Calculated properties

calcium fluoride in Fm-3m, No. 225, O–F complex (O(F)–Fᵢ), charge 0, atom: Ca with 7 F at 2.29 to 2.34 Å and 1 O at 2.67 Å, 2.7 Å from the defect by r2SCAN meta-GGA (remark: the ground state's spin is unsure) → ground-state partial charge on calcium from Bader analysis 1.69 e, Δq_Bader(Ca) relative to the pristine bulk 0.00 e
niobium in Im-3m, No. 229, Ca on a lattice site by r2SCAN meta-GGA → Bader charge on Ca 1.10 e, Ca magnetic moment 0 μB, Ω_rel 10.0 Å^3, shortest Ca-Nb interatomic distance 3.02 Å
Ca/1T-SnS₂ monolayer with one upper-face S monovacancy (one Ca atom, no substrate), at the site where it settles coming from above by r2SCAN+rVV10 → Bader charge of Ca 1.49 e, Hirshfeld spin moment of Ca 0.00 μB, total magnetic moment 0.0 μB, nearest-neighbour Ca–S distance 2.67 Å, nearest-neighbour Ca–Sn distance 2.96 Å